Computed values

ScTaCl₈ (P2) | PET-OMAD-S (machine-learned potential) (remark: doubtful: it includes the strain energy of another functional's geometry) | formation energy -1.64 eV atom⁻¹
TaSi₄C₄Sn (R3m) | DFT-LDA (remark: doubtful: it includes the strain energy of another functional's geometry) | formation energy 0.04 eV atom⁻¹
OsCoNiSi₆ (Imm2) | MS2 (remark: doubtful: it includes the strain energy of another functional's geometry) | formation energy -0.17 eV atom⁻¹
MnZnS₂ (Cm) | DFT (PBEsol) | formation energy -0.65 eV atom⁻¹
NaMgAlO₃ (C2/c) | r2SCAN meta-GGA | formation energy -2.52 eV atom⁻¹
ScP₂S₄Br (P4/mmm) | DFT-LDA (remark: doubtful: it includes the strain energy of another functional's geometry) | formation energy -0.64 eV atom⁻¹
fluorite-type barium chloride | r2SCAN+rVV10 (remark: doubtful: it includes the strain energy of another functional's geometry) | formation energy -2.96 eV atom⁻¹; vs experiment: BaCl2 (Pnma): formation enthalpy -855 kJ/mol (298 K)
TaNb₂P₃ (P6̄m2) | PET-OMat-S (machine-learned potential) | formation energy -0.97 eV atom⁻¹
BaZrS3 (P63/mmc) | revPBE (remark: doubtful: it includes the strain energy of another functional's geometry) | formation energy -1.87 eV atom⁻¹
TaWC2 (R-3m) | DFT (PBEsol) | formation energy -0.24 eV atom⁻¹
TaNb5As3P3 (Cm) | DFT (PBEsol) | formation energy -0.91 eV atom⁻¹
Hf₃Ge₃N₈ (Imm2) | MACE-MPA-0+D3(BJ) (machine-learned potential) | formation energy -0.83 eV atom⁻¹